First-principles data

Formula	System	Theory	Remark	Result
α-cristobalite SiO2(101) with 4.9 single silanols per nm²	band of the symmetric Al-C stretch of CH3 bonded to Al (the lower in wavenumber of 2 such; one mode per cell) at the reacting site after the step O-SiMe3* + Al2Me6 → O-Al2Me5* + SiMe4 (earlier: SiMe3(NMe2) binds at O-H and loses NMe2 as HNMe2), 1.6 nm² cell	rev-vdW-DF2	not checked against measurements; the product may have lower forms; less sure, as it couples to atoms that were held	infrared intensity (per cell, field normal to the surface) 1.6 km/mol
Ru(0001), with a quarter layer of O in hcp hollows (2×2)	band of the bend of CH bonded to two C and Ru (mixed with the C-C stretch of CH bonded to two C and Ru; the 3rd highest in wavenumber of 5 such; 6 modes per cell) at the reacting site after the step RuCp2 → C10H9Ru* + H* (RuCp2 dissociates at a C-H bond of a ring), A_cell = 1.0 nm²	r²SCAN+rVV10	not checked against measurements; the product may have lower forms	infrared intensity (per cell, field normal to the surface) 3.0 km/mol
(110)-oriented silicon with hydrogen surface termination outside the reaction site	band of the Si-H stretch of SiH bonded to Ge and two Si (one mode per cell) beside the reacting site before the step AsH3(g) → AsH2* + H* (at two bonded surface atoms (bare Ge and bare Ge)), A_cell = 1.3 nm²	GGA-PBEsol	not checked against measurements; rough, from few k-points	infrared intensity (per cell, summed over both in-plane directions) 77 km/mol
amorphous InGaZnO4 with 6.9 OH per nm²	band of the umbrella of CH3 bonded to C (mixed with the wag of CH2 bonded to C and N; 2 modes per cell) at the reacting site before the step O-SiH2(NEt2)* + H2O → O-SiH2(OH)* + HNEt2 (earlier: SiH2(NEt2)2 binds at O-H and loses NEt2 as HNEt2), 1.2 nm² cell	GGA-PBEsol	not checked against measurements; one small patch, and a learned potential made the glass	infrared intensity (per cell, field normal to the surface) 1.3 km/mol
β-Si3N4(0001) with surface densities of 6.0 nm⁻² for NH2 and 6.0 nm⁻² for NH	band of the wag of NH2 bonded to Hf and Si (the 3rd highest in wavenumber of 4 such; one mode per cell) at the reacting site after the step N-H* + HfI4 → N-HfI3* + HI, A_cell = 1.5 nm²	rev-vdW-DF2	not checked against measurements; the product may have lower forms	infrared intensity (per cell, field normal to the surface) 43 km/mol